DFT results

PET-OMat-S (machine-learned potential) run on CoAgCu in P3m1, +4.5% shear strain between [11-20] and [0001] finished: E_strain = 3.175 meV/atom, shear stress component = 1.654 GPa